{"formula": "the reaction cyclo[C(C(C)(CH3))CHCHC(CH3)CHCH]* → cyclo[C(C(C)(CH3))CHCHC(CH2)CHCH]* + H* on Ru(0001)", "xc": "optB88-vdW//rev-vdW-DF2", "remark": "not checked against measurements", "surface reaction energy ΔE, each adsorbate in its own cell [eV]": -0.21}
{"formula": "a-Ga2O3", "case": "Ga atom (neighbours O at 1.78, 1.89 and 1.92 Å; nearest metal Ga at 2.97 Å; 1.65 Å from the defect) with the most spin in its sphere at an O vacancy (charge +1; the missing O was bonded to 4 Ga; nearest metals Ga at 1.7 Å, Ga at 2.1 Å, Ga at 2.2 Å, Ga at 2.3 Å and Ga at 3.3 Å)", "xc": "LAK on r2SCAN geometries", "remark": "a learned potential made the glass; this form is never the stable one in HSE06", "s-projected atomic spin population (PAW sphere) [electrons]": 0.145, "p contribution to the atom's net spin in its projector augmented-wave (PAW) sphere [electrons]": 0.123, "d component of the site-projected spin magnetisation (PAW sphere) [electrons]": 0.000}